Simulation summary

Q: What does r2SCAN+rVV10 give for a (110) slab of Cu1 In1 Si1 Te4 (I-4) (outermost layer Te, subsurface Si, from the bulk band edges)?
A: The ionization energy is 5.27 eV.

Q: What does HSE06 give for N on the Al site in ordered Ga0.125Al0.875N (Cm) (4b position, fractional coordinates 0.25, 0.25, 0.5)?
A: The ε(-/2-) − Ev is 3.87 eV, the Ec − ε(-/2-) is 1.36 eV, the ε(2-/3-) − Ev is 4.00 eV, the Ec − ε(2-/3-) is 1.23 eV, the ε(3-/4-) − Ev is 5.16 eV and the Ec − ε(3-/4-) is 0.07 eV.

Task: estimate the r2SCAN result for a (001) slab of Fe1 Ga2 Rh4 Y1 (P4/mmm) (outermost layer a half-occupied layer of YGa, subsurface 2 Rh).
Answer: vacuum work function 2.72 eV

Q: What does HSE06 give for Sn on Si's site next to interstitial Co in diamond cubic Si (Fd-3m)?
A: The magnetic moment (q = +1) is 2 μ_B.